According to PET-OMat-S (machine-learned potential), the (11-20) surface of titanium vanadium carbide (Ti2VC) in P6_3/mmc, #194 (film 5.9 angstroms in thickness) has a surface formation energy of 2.0 J/m^2.

According to r²SCAN, La2AsSe(0 0 1) in I4_1/amd, #141 (film 6.1 angstroms in thickness) has a calculated band-gap energy of 0.0 eV.

According to HSEsol+SOC, the (110) surface of BaCu4P2 in C2/m (3.8 Å film) has a work function φ of 4.0 eV.

According to GGA-PBEsol, a Lu dopant on a Gd site (Lu_Gd) in intermetallic GdCd2 in P6/mmm, #191 (16.7% Lu-doped) has a unit-cell edge length a of 4.902 Å, a cell parameter along the c axis of 3.372 Å, a doped-site bond distance d_avg, averaged over the 14 nearest neighbours of 3.294 Å and a relative change in volume per atom of -0.727 %.

At the r²SCAN level, the neutral Ti vacancy (Vac_Ti) (site 2 of 2) in hafnium titanium vanadium silicide (HfTi2VSi8) in P1, #1 (36-atom cell, μ_i = μ_i(pure element)) shows a defect formation enthalpy ΔH_f of 2.4 eV.

According to r²SCAN, magnesium cadmium zinc oxide (MgCd2ZnO4) in C2/m, #12 has a formation energy from the elements of -1.7 eV atom⁻¹.

At the r²SCAN level, a neutral K interstitial in KGeVCl6 in P312 (27-atom cell) shows a largest atomic shift in the host crystal of 0.252 Å.

According to GGA-PBEsol, Pb substituting for Si in Hf2Si in I4/mcm (1 in 8) has a density of states within about 0.4 eV of the Fermi energy of 0.473 states/eV per atom.

According to HSE, As substituting for Si (site 6 of 8) in Mo2Co2Ni3Si8 in R3m (1 in 24) has a substitution energy E_sub of 0.2 eV.

According to vdW-DF2, Cs2MgI4 in I4/mmm has a bulk modulus K of 13 GPa.

At the r²SCAN level, intermetallic Mg3YZn3(0001) in P6_3/m, #176 (film 4.5 angstroms in thickness) shows a work function φ of 3.9 eV.

At the r²SCAN level, YTi2S4I(1 0 1) in P4/mmm, #123 (film 12.4 angstroms in thickness) shows a density of states within about 0.2 eV of the Fermi energy of 0.542 states/eV per atom.